Simulation summary

cadmium tellurite in #148 by hybrid DFT (HSE06) => calculated minimum direct band gap 4.26 eV